Compound & Case & Method & Remark & Result \\
\hline
SiBr$_{4}$ on an unpassivated Ge(100) wafer surface, p(2×2) with buckled dimers & associative (non-dissociative) adsorption at 0.78 nm⁻² & ωB97M-V//r2SCAN+rVV10 & the same calculation in r2SCAN+rVV10 missed its lab check; at best metastable, as a reacted form is lower in r2SCAN+rVV10 & adsorption energy, defined as E(adsorbate/surface) − E(surface) − E(free adsorbate) -0.69 eV \\
bis(N,N'-diisopropylacetamidinato)nickel adsorbed on α-cristobalite SiO2(101) with 4.9 single silanols per nm² & associative (non-dissociative) adsorption at 0.61 nm⁻² & ωB97M-V//r2SCAN+rVV10 & the same calculation in r2SCAN+rVV10 missed its lab check & adsorption energy, defined as E(adsorbate/surface) − E(surface) − E(free adsorbate) -1.35 eV \\
SiI$_{3}$CH$_{3}$ adsorbate on PtSi(011) with Si termination, indexed with axes b < a < c & - & optB88-vdW//rev-vdW-DF2 & the same calculation in rev-vdW-DF2 missed its lab check & energy of adsorption (negative = exothermic) -0.83 eV; ΔE$_{f}$ [CH$_{4}$(g)/SiH$_{4}$(g)/HI(g)/H$_{2}$(g) reference] -2.84 eV \\
NH3 adsorbed on Co/Si-terminated CoSi(100) & - & rev-vdW-DF2 & this method missed its lab check & energy of adsorption (negative = exothermic) -1.23 eV \\